Simulation summary

Task: estimate the r2SCAN with spin–orbit coupling result for electron carriers in rhombohedral PdBa₄O₆ in R3̄c, #167.
Answer: maximum PF/τ at 300 K 19 ×10¹⁰ W/(m K² s), maximum PF/τ at 600 K 20 ×10¹⁰ W/(m K² s) and maximum PF/τ at 900 K 18 ×10¹⁰ W/(m K² s)

Task: estimate the r2SCAN+rVV10 result for rhombohedral CsICl₂ in R3̄m, #166 (at 300 kelvin).
Answer: wavenumber below which modes carry 50% of the heat in a polycrystal with 100 nm grains 39 cm⁻¹ and wavenumber below which modes carry 90% of the heat in a polycrystal with 100 nm grains 243 cm⁻¹

Task: estimate the r2SCAN+rVV10 result for tetragonal Hg₂AgBSe₄ in I4̄, #82 (remark: may be too low, without LO-TO splitting).
Answer: ω_max 561 cm⁻¹

Task: estimate the r2SCAN+rVV10 result for Y2C electride in R-3m.
Answer: rms displacement of Y along c at 298 K 0.074 Å, rms thermal displacement of Y atoms normal to the c axis at 298 K 0.078 Å, rms displacement of C along c at 298 K 0.091 Å and rms thermal displacement of C atoms normal to the c axis at 298 K 0.084 Å

Q: What does HSE06 with spin–orbit coupling give for electron carriers in rhombohedral Li₃In₂P₃O₁₂ in R3̄, #148?
A: The maximum PF/τ at 300 K is 3.1 ×10¹⁰ W/(m K² s), the maximum PF/τ at 600 K is 8.5 ×10¹⁰ W/(m K² s) and the maximum PF/τ at 900 K is 15 ×10¹⁰ W/(m K² s).

Task: estimate the r2SCAN meta-GGA result for rhombohedral ScY₃S₆ in R3̄, #148 (at 600 kelvin).
Answer: phononic part of the thermal conductivity 2.6 W/mK, isotopically pure lattice thermal conductivity 2.6 W/mK, polycrystalline lattice thermal conductivity (100 nm grain size) 1.8 W/mK, lattice thermal diffusivity α_L 1.6 mm²/s, C_V/V 1.65 MJ/(m³ K) and heat-capacity-weighted mean anharmonic linewidth relative to frequency (%) 3.0

Task: estimate the r2SCAN+U and HSE06 result for TiLiSi₂O₆ clinopyroxene in C2/c, #15.
Answer: ε_s 12.1

Task: estimate the r2SCAN meta-GGA result for BaRhSbO6 in P312.
Answer: ω_max 679 cm⁻¹, maximum longitudinal phonon frequency at the Gamma point 663 cm⁻¹, DOS-weighted average phonon frequency ω_av 351 cm⁻¹, Debye temperature from the mean phonon frequency 674 K, widest phononic band gap 71 cm⁻¹ and zero-point energy 65.4 meV per atom

Task: estimate the r2SCAN+rVV10 result for cubic Ca₄P₂Te in Fd3̄m, #227 (at 300 kelvin).
Answer: 50% thermal conductivity accumulation frequency 42 cm⁻¹ and 90% thermal conductivity accumulation frequency 129 cm⁻¹

Q: What does r2SCAN meta-GGA give for trigonal AlLaTeO₆ in P3̄1c, #163?
A: The rms displacement of O along c at 298 K is 0.085 Å and the rms thermal displacement of O atoms normal to the c axis at 298 K is 0.081 Å.

Q: What does r2SCAN+U give for rhombohedral VNb₆Rb₂Cl₁₈ in R3̄, #148 (at 600 kelvin)?
A: The 50% thermal conductivity accumulation frequency is 30 cm⁻¹ and the 90% thermal conductivity accumulation frequency is 111 cm⁻¹.

Task: estimate the r2SCAN meta-GGA result for cubic Be₃ZnSe₄ in P4̄3m, #215 (at 600 kelvin).
Answer: wavenumber below which modes carry 50% of the heat in a polycrystal with 100 nm grains 86 cm⁻¹ and wavenumber below which modes carry 90% of the heat in a polycrystal with 100 nm grains 173 cm⁻¹

Q: What does r2SCAN+rVV10 give for hexagonal MoW₇Se₁₆ in P6̄m2, #187?
A: The vibrational contribution to the free energy at 50 K is 35 meV per atom, the vibrational contribution to the free energy at 100 K is 32 meV per atom, the vibrational contribution to the free energy at 200 K is 16 meV per atom, the vibrational contribution to the free energy at 298 K is -10 meV per atom, the vibrational contribution to the free energy at 600 K is -134 meV per atom and the vibrational contribution to the free energy at 1000 K is -356 meV per atom.

Q: What does r2SCAN+rVV10 give for half-Heusler BiPdLa?
A: The one-dimensional rms displacement of La atoms at 298 K is 0.082 Å, the one-dimensional rms displacement of Pd atoms at 298 K is 0.109 Å and the one-dimensional rms displacement of Bi atoms at 298 K is 0.083 Å.

Task: estimate the HSE06 with spin–orbit coupling result for electron carriers in phenakite-type MoLi₂O₄ (remark: The electrons are so heavy that they may hop rather than move in bands, which the calculation assumes).
Answer: maximum PF/τ at 300 K 1.9 ×10¹⁰ W/(m K² s), maximum PF/τ at 600 K 2.2 ×10¹⁰ W/(m K² s) and maximum PF/τ at 900 K 2.0 ×10¹⁰ W/(m K² s)

Task: estimate the HSE06 with spin–orbit coupling result for electrons in Sr2TaN3 in Cmc21.
Answer: Seebeck coefficient S at T = 300 K and doping concentration 1e+18 cm⁻³ -408 μV/K, Seebeck coefficient S at T = 300 K and doping concentration 1e+19 cm⁻³ -217 μV/K, Seebeck coefficient S at T = 300 K and doping concentration 1e+20 cm⁻³ -73 μV/K and Seebeck coefficient S at T = 300 K and doping concentration 1e+21 cm⁻³ -40 μV/K

Task: estimate the r2SCAN meta-GGA result for monoclinic Li₂C₂O₄ in P2₁/c, #14.
Answer: vibrational contribution to the free energy at 50 K 109 meV per atom, vibrational contribution to the free energy at 100 K 108 meV per atom, vibrational contribution to the free energy at 200 K 101 meV per atom, vibrational contribution to the free energy at 298 K 88 meV per atom, vibrational contribution to the free energy at 600 K 18 meV per atom and vibrational contribution to the free energy at 1000 K -122 meV per atom

Q: What does r2SCAN meta-GGA give for triclinic BiYCaSrO₆ in P1̄, #2 (at 300 kelvin)?
A: The intragrain lattice thermal conductivity along a for a grain size of 100 nm is 1.8 W/mK, the b-axis lattice thermal conductivity of a single 100 nm grain is 1.7 W/mK and the intragrain lattice thermal conductivity along c for a grain size of 100 nm is 1.9 W/mK.

Q: What does r2SCAN meta-GGA give for La6RhO12 in R-3 (at 300 K)?
A: The phononic part of the thermal conductivity is 3.6 W/mK, the isotopically pure lattice thermal conductivity is 3.6 W/mK, the polycrystalline lattice thermal conductivity (100 nm grain size) is 2.4 W/mK, the lattice thermal diffusivity α_L is 1.6 mm²/s, the C_V/V is 2.19 MJ/(m³ K) and the heat-capacity-weighted mean anharmonic linewidth relative to frequency (%) is 2.8.

Task: estimate the r2SCAN meta-GGA result for hexagonal MoN₂ in P6̄m2, #187.
Answer: one-dimensional rms displacement of Mo atoms at 298 K 0.038 Å and one-dimensional rms displacement of N atoms at 298 K 0.053 Å

Q: What does r2SCAN meta-GGA give for Ti3O in P312?
A: The one-dimensional rms displacement of Ti atoms at 298 K is 0.064 Å and the one-dimensional rms displacement of O atoms at 298 K is 0.067 Å.

Task: estimate the r2SCAN+rVV10 and r2SCAN result for hexagonal W₂Se₃S in P6̄m2, #187.
Answer: wavenumber of the most intense Raman band 255 cm⁻¹, area percentage of the strongest Raman peak 53, Raman efficiency dS/dΩ of the most intense line 2400 ×10⁻⁹ per cm per sr, differential Raman cross section per unit volume summed over all lines 4500 ×10⁻⁹ per cm per sr and directionally averaged high-frequency permittivity 11.54

Q: What does r2SCAN with spin–orbit coupling give for p-type conduction in monoclinic Al₁₀PtBa₃O₂₀ in C2/m, #12?
A: The Seebeck coefficient S at T = 300 K and doping concentration 1e+18 cm⁻³ is 677 μV/K, the Seebeck coefficient S at T = 300 K and doping concentration 1e+19 cm⁻³ is 479 μV/K, the Seebeck coefficient S at T = 300 K and doping concentration 1e+20 cm⁻³ is 279 μV/K and the Seebeck coefficient S at T = 300 K and doping concentration 1e+21 cm⁻³ is 64 μV/K.

Q: What does r2SCAN meta-GGA give for hexagonal CuDy₃GeS₇ in P6₃, #173?
A: The one-dimensional rms displacement of Dy atoms at 0 K is 0.036 Å, the one-dimensional rms displacement of Cu atoms at 0 K is 0.049 Å, the one-dimensional rms displacement of Ge atoms at 0 K is 0.039 Å and the one-dimensional rms displacement of S atoms at 0 K is 0.050 Å.